Simulation summary

Within ωB97M-V//ωB97X-D3(BJ), the gas-phase dissociation CH2FCH2F⁺ → CH2FCH2⁺ (rearranged) + F (parent molecule: 1,2-difluoroethane) (remark: not checked against measurements) is found to have a ΔE_diss(0 K) of 1.13 eV.

Within r²SCAN, NaCl-type ZrP (remark: not checked against measurements) is found to have a resistivity–mean free path product, constant-λ approximation of 9.50 ×10⁻¹⁶ Ω m².

the gas-phase dissociative electron attachment e⁻ + SbCl2(OEt) → SbCl2⁻ + OEt was studied in B2GP-PLYP-D3(BJ)//ωB97X-D3(BJ) (remark: not checked against measurements; a ground state's spin is unsure; a structure keeps a stray imaginary mode), where its reaction threshold energy from thermochemistry at 0 K equals 1.35 eV.

Within a collision-limit estimate on r²SCAN-D4//PBE0-D3(BJ), the gas-phase reaction MoF5(SMe) → MoF5 + SMe (remark: not checked against measurements) is found to have a log10 of the upper-bound first-order rate constant (s⁻¹) in the high-pressure limit at 200 °C of 0.5, a log10 of the upper-bound first-order rate constant (s⁻¹) in the high-pressure limit at 300 °C of 3.8 and a log10 of the upper-bound first-order rate constant (s⁻¹) in the high-pressure limit at 400 °C of 6.1.

gaseous CH2ICF2 was studied in ωB97M-V//ωB97X-D3(BJ) (remark: not checked against measurements), where its AIE equals 7.67 eV.

Within r²SCAN, cleavage fracture on (0001) planes in Ti [P6₃/mmc, #194] (cut between atomic planes 2.32 Å apart) (remark: in r2SCAN the structure is unstable, or nearly so, even before it's strained; r2SCAN probably overstates the clean faces' magnetism) is found to have a decohesion stress at 0.15 Å opening without atomic relaxation of 8.00 GPa, a decohesion stress at 0.3 Å opening without atomic relaxation of 14.2 GPa, a decohesion stress at 0.45 Å opening without atomic relaxation of 18.5 GPa, a decohesion stress at 0.6 Å opening without atomic relaxation of 21.4 GPa, a decohesion stress at 0.8 Å opening without atomic relaxation of 23.3 GPa and a decohesion stress at 0.95 Å opening without atomic relaxation of 23.6 GPa.

a substitutional nitrogen impurity (N_O) in amorphous In-Ga-Zn-O of composition In:Ga:Zn = 1:1:2 (at an O site originally bonded to Zn at 1.96 Å, Zn at 1.97 Å, Zn at 2.12 Å, In at 2.17 Å, Fermi level at the conduction band minimum, against ½N2 and ½O2) was studied in HSE06 (remark: a learned potential made the glass; not checked against measurements, and a related check on crystals missed; a single hole may be bound too weakly; one site in one model), where its formation energy in charge state 0 equals 4.54 eV.

Within transition-state theory on rev-vdW-DF2//r²SCAN+rVV10, the reaction RuCp2 → C10H9Ru* + H* (by C-H scission; RuCp2 = bis(cyclopentadienyl)ruthenium) at a full inhibitor layer of ethanol (bound by EtOH → C2H5O* + ½ H2; 5.7 per nm²) on bare Ru(0001) slab (1.57 nm² cell, gas at 10 Pa) (remark: not checked against measurements; an unconfirmed saddle; assumes that the H is carried off; the inhibitors move aside, over an unknown barrier; with estimated vibrations) is found to have a log10 of the net rate per site in s⁻¹ at 150 °C, ignoring competing reactions of -9.6, a log10 of the net rate per site in s⁻¹ at 250 °C, ignoring competing reactions of -7.8 and a log10 of the net rate per site in s⁻¹ at 350 °C, ignoring competing reactions of -6.6.

Within PBE0-D3(BJ)//ωB97X-D3(BJ), gaseous SnCl2(OH) (name: dichloro(hydroxo)tin) (remark: not checked against measurements) is found to have an IE_v of 9.43 eV, an AIE of 8.51 eV, a vertical electron affinity of 2.88 eV, an adiabatic electron affinity of 3.70 eV and a vertical electron detachment energy of the anion of 4.28 eV.

Cu on Si's site in diamond cubic Si [Fd-3m] was studied in r²SCAN with HSE06 band edges (remark: less sure for a partly filled d or f shell; a charge may not be stable; this method missed its lab check), where its (-1/-2) thermodynamic transition level above the valence band edge equals 1.07 eV and its (-1/-2) thermodynamic transition level below the conduction band edge equals 0.07 eV. When Si (Fd-3m) is measured, the defect level below the conduction band is 0.16 eV (for Cu, double acceptor, substitutional).

Within PW6B95-D3(BJ)//ωB97X-D3(BJ), the pre-reactive complex in the gas-phase insertion reaction of SiHCl₃ with SiH₂ to give SiH₃SiCl₃ (singlet) (remark: not checked against measurements) is found to have a relative enthalpy ΔH at 298 K (isolated reactants taken as zero) of -36.5 kJ mol⁻¹.

Within ωB97M-V/C-PCM//B3LYP-D4, the aqueous cleavage of the Si-C bond of Si(OH)3-C≡CH (a cluster model of a low-k film, as made or after a plasma) by OH⁻ (3 further explicit waters, etchant at 1 mol/L, associative path) (remark: this method missed its lab check; the change with temperature is unreliable) is found to have a log10 of the Eyring rate constant per bond (s⁻¹) at 80 °C and 1 M etchant of 4.5.

An inhibitor layer of bis(dimethylamino)dimethylsilane (bound by SiMe2(NMe2)2 + 2 H* → SiC4H13N* + C2H7N) on amorphous WO3 with 4.1 OH per nm² (a model of tungsten's native oxide) (1.46 nm² cell) was studied in optB88-vdW//r²SCAN+rVV10 (remark: r2SCAN+rVV10 missed its lab check on layers' densities and losses; one patch of a glass that a learned potential made; the first product reacted further), where its saturated surface coverage, with filling stopped when sites run out or the energy gain per further molecule is more than 1.1 eV below that of the first equals 2.0 molecules per nm².

an extra Ga atom in amorphous Si2N2O (charge +1, mean over cells' lowest sites) was studied in r²SCAN (remark: a learned potential made the glass; the guest binds to a flaw of the glass in some cells), where its atoms-in-molecules (AIM) charge on Ga equals 1.26 e and its total spin moment of the cell equals 0 μB.

Within rev-vdW-DF2, bond cleavage in CH₃NH* yielding CH₂NH* and H* on the Mo/N-terminated (001) facet of β-phase Mo₂N (remark: this method missed its lab check) is found to have an activation barrier relative to the adsorbed reactant of 0.69 eV.

Si(OEt)4 adsorbed on bare RuAl(110) (coverage 1.00 per nm², intact) was studied in r²SCAN+rVV10 (remark: at best metastable, as a reacted form is lower in r2SCAN+rVV10), where its adsorbate charge state from Bader charge analysis (net charge, electron gain negative) equals -0.93 e and its change in work function on adsorption (ΔΦ) equals -1.25 eV.